DFT results

Al substituting for Si in Si3GeO8 in R-3 (1 in 6) was studied in MACE-MPA-0 (machine-learned potential), where its ΔE_sub equals -0.05 eV. Ge substituting for In (next to 3 As and 1 P) in CuPt-ordered In2PAs in R3m (1 in 14) was studied in PBEsol, where its ΔE_sub equals 0.96 eV. Within PBEsol, Si-site B (next to 4 Si) in GeSi₂ in P3m1 (1-in-36 replacement) (remark: doubtful) is found to have a ΔE_sub of 0.65 eV. Sn-site In in GeO₄Sn in P4̄2₁m (1-in-4 replacement) was studied in PBE (remark: doubtful: it includes the strain energy of another functional's geometry), where its ΔE_sub equals 2.07 eV.